DFT results

According to DFT (r2SCAN), a BaIn2Sn2Sb2(01-15) slab (space group #166) has a work function of 3.98 eV.
At the DFT (r2SCAN) level, a Na2Mg3Pb2(100) slab (space group #72) shows a work function of 3.01 eV.